Task: estimate the HSE06 on r2SCAN geometries result for an In atom (bonded to 5 O and 1 H; to 6 O without the defect; 2.06 Å from the defect) (the higher in coupling of 2 such) at an O vacancy holding two H (charge 0; as two H on metals; the missing O was bonded to 3 In and 1 Ga; nearest metals Ga at 1.7 Å, In at 2.1 Å, In at 2.3 Å, In at 2.6 Å and Zn at 3.4 Å) in amorphous InGaZnO4 (remark: such values missed their lab check, which had only other elements; a learned potential made the glass; the sign means little, as η is near 1).
Answer: ¹¹⁵In C_Q 115 MHz

Task: estimate the LAK on r2SCAN geometries result for an In atom (bonded to 5 O; 3.90 Å from the defect) at interstitial H (charge +1; as a hydroxyl; nearest metals In at 2.6 Å, In at 2.6 Å, In at 2.6 Å, In at 3.1 Å and In at 3.5 Å) in amorphous In2O3 (remark: such values missed their lab check, which had only other elements; a learned potential made the glass).
Answer: ¹¹⁵In C_Q 260 MHz